Computed values

LAK gives orthorhombic Ni2 Sc3 Si3 [No. 63] (crystal structure from r²SCAN, cell edges a, b, c in order of increasing length) a product of bulk resistivity and electron mean free path for current along a, with constant mean free path of 23.4 ×10⁻¹⁶ Ω m², a resistivity–mean free path product for transport along b, constant-λ approximation of 24.7 ×10⁻¹⁶ Ω m², a ρ₀λ product along c (constant mean free path approximation) of 41.1 ×10⁻¹⁶ Ω m² and a ρλ product (constant mean free path, from the direction-averaged conductivity) of 27.9 ×10⁻¹⁶ Ω m².

GGA-PBEsol predicts that MnP-type ZrTe (relaxed using the r2SCAN functional, b the shortest axis and a the longest) has a product of bulk resistivity and electron mean free path for current along a, with constant mean free path of 39.6 ×10⁻¹⁶ Ω m², a resistivity–mean free path product for transport along b, constant-λ approximation of 29.4 ×10⁻¹⁶ Ω m², a ρ₀λ product along c (constant mean free path approximation) of 43.6 ×10⁻¹⁶ Ω m² and a ρλ product (constant mean free path, from the direction-averaged conductivity) of 36.5 ×10⁻¹⁶ Ω m².

GGA-PBEsol predicts that BaCuSn2 [Cmcm] (r2SCAN structure, axes c < a < b) has a product of bulk resistivity and electron mean free path for current along a, with constant mean free path of 16.4 ×10⁻¹⁶ Ω m², a resistivity–mean free path product for transport along b, constant-λ approximation of 38.2 ×10⁻¹⁶ Ω m², a ρ₀λ product along c (constant mean free path approximation) of 14.7 ×10⁻¹⁶ Ω m² and a ρλ product (constant mean free path, from the direction-averaged conductivity) of 19.4 ×10⁻¹⁶ Ω m².

LAK predicts that tetragonal Be12 Pd1 [No. 139] (cell and coordinates from the r²SCAN meta-GGA) has a product of bulk resistivity and electron mean free path for current along a, with constant mean free path of 24.9 ×10⁻¹⁶ Ω m², a ρ₀λ product along c (constant mean free path approximation) of 16.2 ×10⁻¹⁶ Ω m² and a ρλ product (constant mean free path, from the direction-averaged conductivity) of 21.1 ×10⁻¹⁶ Ω m².

LAK predicts that SrAu2Al2 [P4/nmm] (r2SCAN structure) has a product of bulk resistivity and electron mean free path for current along a, with constant mean free path of 10.9 ×10⁻¹⁶ Ω m², a ρ₀λ product along c (constant mean free path approximation) of 32.4 ×10⁻¹⁶ Ω m² and a ρλ product (constant mean free path, from the direction-averaged conductivity) of 14.0 ×10⁻¹⁶ Ω m².

TASK gives δ-Ni$_{3}$Sb (with b the longer of the a and b axes) (remark: not checked against measurements) a product of bulk resistivity and electron mean free path for current along a, with constant mean free path of 6.80 ×10⁻¹⁶ Ω m², a resistivity–mean free path product for transport along b, constant-λ approximation of 11.2 ×10⁻¹⁶ Ω m², a ρ₀λ product along c (constant mean free path approximation) of 8.76 ×10⁻¹⁶ Ω m² and a directionally averaged resistivity–mean free path product, constant-λ approximation of 8.57 ×10⁻¹⁶ Ω m².

r²SCAN gives orthorhombic B1 Ni1 Ta1 [No. 63] (r2SCAN-optimized geometry with lattice parameters c < a < b) a product of bulk resistivity and electron mean free path for current along a, with constant mean free path of 11.3 ×10⁻¹⁶ Ω m², a resistivity–mean free path product for transport along b, constant-λ approximation of 42.8 ×10⁻¹⁶ Ω m², a ρ₀λ product along c (constant mean free path approximation) of 14.3 ×10⁻¹⁶ Ω m² and a ρλ product (constant mean free path, from the direction-averaged conductivity) of 16.5 ×10⁻¹⁶ Ω m².

r2SCAN+SOC predicts that Zr3Cu4Ge2 [P-62m] (r2SCAN structure) has a product of bulk resistivity and electron mean free path for current along a, with constant mean free path of 33.0 ×10⁻¹⁶ Ω m², a ρ₀λ product along c (constant mean free path approximation) of 34.2 ×10⁻¹⁶ Ω m² and a ρλ product (constant mean free path, from the direction-averaged conductivity) of 33.4 ×10⁻¹⁶ Ω m².

GGA-PBEsol predicts that L10 PdCd (remark: not checked against measurements) has a product of bulk resistivity and electron mean free path for current along a, with constant mean free path of 14.8 ×10⁻¹⁶ Ω m², a ρ₀λ product along c (constant mean free path approximation) of 8.22 ×10⁻¹⁶ Ω m² and a directionally averaged resistivity–mean free path product, constant-λ approximation of 11.7 ×10⁻¹⁶ Ω m².

GGA-PBEsol gives orthorhombic Co1 P1 Zr1 [No. 62] (r2SCAN-optimized geometry with lattice parameters b < a < c) a product of bulk resistivity and electron mean free path for current along a, with constant mean free path of 166 ×10⁻¹⁶ Ω m², a resistivity–mean free path product for transport along b, constant-λ approximation of 87.1 ×10⁻¹⁶ Ω m², a ρ₀λ product along c (constant mean free path approximation) of 113 ×10⁻¹⁶ Ω m² and a ρλ product (constant mean free path, from the direction-averaged conductivity) of 114 ×10⁻¹⁶ Ω m².

GGA-PBEsol predicts that cubic In2 Li1 Pd1 [No. 225] (cell and coordinates from the r²SCAN meta-GGA) has a product of bulk resistivity and electron mean free path, ρ₀λ, for constant mean free path of 12.1 ×10⁻¹⁶ Ω m².

r2SCAN+SOC gives orthorhombic B1 Nb1 Ru1 [No. 51] (relaxed using the r2SCAN functional, b the shortest axis and a the longest) a product of bulk resistivity and electron mean free path for current along a, with constant mean free path of 24.7 ×10⁻¹⁶ Ω m², a resistivity–mean free path product for transport along b, constant-λ approximation of 7.90 ×10⁻¹⁶ Ω m², a ρ₀λ product along c (constant mean free path approximation) of 35.5 ×10⁻¹⁶ Ω m² and a ρλ product (constant mean free path, from the direction-averaged conductivity) of 15.4 ×10⁻¹⁶ Ω m².

r²SCAN gives orthorhombic Ge2 Li7 [No. 65] (r2SCAN-optimized geometry with lattice parameters c < a < b) a product of bulk resistivity and electron mean free path for current along a, with constant mean free path of 63.2 ×10⁻¹⁶ Ω m², a resistivity–mean free path product for transport along b, constant-λ approximation of 152 ×10⁻¹⁶ Ω m², a ρ₀λ product along c (constant mean free path approximation) of 26.1 ×10⁻¹⁶ Ω m² and a ρλ product (constant mean free path, from the direction-averaged conductivity) of 49.4 ×10⁻¹⁶ Ω m².

r²SCAN gives B19 AuCd (r2SCAN-optimized geometry with lattice parameters b < a < c) a product of bulk resistivity and electron mean free path for current along a, with constant mean free path of 8.88 ×10⁻¹⁶ Ω m², a resistivity–mean free path product for transport along b, constant-λ approximation of 9.45 ×10⁻¹⁶ Ω m², a ρ₀λ product along c (constant mean free path approximation) of 9.62 ×10⁻¹⁶ Ω m² and a ρλ product (constant mean free path, from the direction-averaged conductivity) of 9.30 ×10⁻¹⁶ Ω m².

LAK gives Na2CdPb [F-43m] (r2SCAN structure) a product of bulk resistivity and electron mean free path, ρ₀λ, for constant mean free path of 65.7 ×10⁻¹⁶ Ω m².

HSE predicts that β-WB [No. 63] (remark: not checked against measurements) has a product of bulk resistivity and electron mean free path for current along a, with constant mean free path of 9.57 ×10⁻¹⁶ Ω m², a resistivity–mean free path product for transport along b, constant-λ approximation of 7.96 ×10⁻¹⁶ Ω m², a ρ₀λ product along c (constant mean free path approximation) of 5.64 ×10⁻¹⁶ Ω m² and a directionally averaged resistivity–mean free path product, constant-λ approximation of 7.36 ×10⁻¹⁶ Ω m².

LAK gives orthorhombic C7 Re2 Sc5 [No. 65] (r2SCAN-optimized geometry with lattice parameters c < a < b) a product of bulk resistivity and electron mean free path for current along a, with constant mean free path of 16.1 ×10⁻¹⁶ Ω m², a resistivity–mean free path product for transport along b, constant-λ approximation of 141 ×10⁻¹⁶ Ω m², a ρ₀λ product along c (constant mean free path approximation) of 24.7 ×10⁻¹⁶ Ω m² and a ρλ product (constant mean free path, from the direction-averaged conductivity) of 27.3 ×10⁻¹⁶ Ω m².

HSE gives orthorhombic Ag1 Ca1 [No. 63] (remark: not checked against measurements) a product of bulk resistivity and electron mean free path for current along a, with constant mean free path of 18.0 ×10⁻¹⁶ Ω m², a resistivity–mean free path product for transport along b, constant-λ approximation of 15.1 ×10⁻¹⁶ Ω m², a ρ₀λ product along c (constant mean free path approximation) of 10.2 ×10⁻¹⁶ Ω m² and a directionally averaged resistivity–mean free path product, constant-λ approximation of 13.6 ×10⁻¹⁶ Ω m².

RPBE predicts that tetragonal Pt8 Ti1 [No. 139] (remark: not checked against measurements) has a product of bulk resistivity and electron mean free path for current along a, with constant mean free path of 8.04 ×10⁻¹⁶ Ω m², a ρ₀λ product along c (constant mean free path approximation) of 7.14 ×10⁻¹⁶ Ω m² and a directionally averaged resistivity–mean free path product, constant-λ approximation of 7.72 ×10⁻¹⁶ Ω m².

LAK predicts that tetragonal B4 Y1 [No. 127] (cell and coordinates from the r²SCAN meta-GGA) has a product of bulk resistivity and electron mean free path for current along a, with constant mean free path of 41.7 ×10⁻¹⁶ Ω m², a ρ₀λ product along c (constant mean free path approximation) of 19.9 ×10⁻¹⁶ Ω m² and a ρλ product (constant mean free path, from the direction-averaged conductivity) of 30.6 ×10⁻¹⁶ Ω m².

r2SCAN+SOC predicts that Ca2Pd2Ag [Immm] (r2SCAN structure, axes a < b < c) has a product of bulk resistivity and electron mean free path for current along a, with constant mean free path of 15.7 ×10⁻¹⁶ Ω m², a resistivity–mean free path product for transport along b, constant-λ approximation of 15.5 ×10⁻¹⁶ Ω m², a ρ₀λ product along c (constant mean free path approximation) of 22.4 ×10⁻¹⁶ Ω m² and a ρλ product (constant mean free path, from the direction-averaged conductivity) of 17.3 ×10⁻¹⁶ Ω m².

GGA-PBEsol gives hexagonal Ga1 Sn1 Sr1 [No. 194] (cell and coordinates from the r²SCAN meta-GGA) a product of bulk resistivity and electron mean free path for current along a, with constant mean free path of 73.7 ×10⁻¹⁶ Ω m², a ρ₀λ product along c (constant mean free path approximation) of 39.6 ×10⁻¹⁶ Ω m² and a ρλ product (constant mean free path, from the direction-averaged conductivity) of 57.3 ×10⁻¹⁶ Ω m².

HSE gives orthorhombic Ag7 Ca2 [No. 63] (r2SCAN-optimized geometry with lattice parameters b < a < c) a product of bulk resistivity and electron mean free path for current along a, with constant mean free path of 17.0 ×10⁻¹⁶ Ω m², a resistivity–mean free path product for transport along b, constant-λ approximation of 17.5 ×10⁻¹⁶ Ω m², a ρ₀λ product along c (constant mean free path approximation) of 14.3 ×10⁻¹⁶ Ω m² and a ρλ product (constant mean free path, from the direction-averaged conductivity) of 16.1 ×10⁻¹⁶ Ω m².

GGA-PBEsol gives cubic Al1 Ni2 Zr1 [No. 225] (cell and coordinates from the r²SCAN meta-GGA) (remark: the lattice has imaginary phonons at 295 K in one or more functionals) a product of bulk resistivity and electron mean free path, ρ₀λ, for constant mean free path of 9.42 ×10⁻¹⁶ Ω m².

r²SCAN gives Ag3O [P-31m] (r2SCAN structure) (remark: it has a gap, or nearly one, in some functional, so may be no metal) a product of bulk resistivity and electron mean free path for current along a, with constant mean free path of 71.0 ×10⁻¹⁶ Ω m², a ρ₀λ product along c (constant mean free path approximation) of 52.5 ×10⁻¹⁶ Ω m² and a ρλ product (constant mean free path, from the direction-averaged conductivity) of 63.5 ×10⁻¹⁶ Ω m².

r2SCAN+SOC gives hexagonal Pt3 Zr5 [No. 193] (cell and coordinates from the r²SCAN meta-GGA) a product of bulk resistivity and electron mean free path for current along a, with constant mean free path of 32.6 ×10⁻¹⁶ Ω m², a ρ₀λ product along c (constant mean free path approximation) of 18.8 ×10⁻¹⁶ Ω m² and a ρλ product (constant mean free path, from the direction-averaged conductivity) of 26.2 ×10⁻¹⁶ Ω m².

r2SCAN+SOC predicts that La2MgCu2 [P4/mbm] (r2SCAN structure) has a product of bulk resistivity and electron mean free path for current along a, with constant mean free path of 17.5 ×10⁻¹⁶ Ω m², a ρ₀λ product along c (constant mean free path approximation) of 15.2 ×10⁻¹⁶ Ω m² and a ρλ product (constant mean free path, from the direction-averaged conductivity) of 16.7 ×10⁻¹⁶ Ω m².

r²SCAN gives C15 NaPt$_{2}$ (cell and coordinates from the r²SCAN meta-GGA) a product of bulk resistivity and electron mean free path, ρ₀λ, for constant mean free path of 13.1 ×10⁻¹⁶ Ω m².

LAK predicts that cubic Ag1 Au1 Cd2 [No. 225] (cell and coordinates from the r²SCAN meta-GGA) (remark: the lattice has imaginary phonons at 295 K in one or more functionals) has a product of bulk resistivity and electron mean free path, ρ₀λ, for constant mean free path of 9.72 ×10⁻¹⁶ Ω m².

RPBE predicts that Heusler Pd$_{2}$ScAl [No. 225] (remark: not checked against measurements; the lattice has imaginary phonons at 295 K in one or more functionals) has a product of bulk resistivity and electron mean free path, ρ₀λ, for constant mean free path of 9.83 ×10⁻¹⁶ Ω m².

HSE predicts that hexagonal Rh1 Sn1 Zr1 [No. 190] (cell and coordinates from the r²SCAN meta-GGA) has a product of bulk resistivity and electron mean free path for current along a, with constant mean free path of 102 ×10⁻¹⁶ Ω m², a ρ₀λ product along c (constant mean free path approximation) of 15.7 ×10⁻¹⁶ Ω m² and a ρλ product (constant mean free path, from the direction-averaged conductivity) of 36.0 ×10⁻¹⁶ Ω m².

LAK gives monoclinic Al3 Si2 Y2 [No. 12] (relaxed using the r2SCAN functional, b the shortest axis and a the longest) a ρλ product (constant mean free path, from the direction-averaged conductivity) of 19.7 ×10⁻¹⁶ Ω m².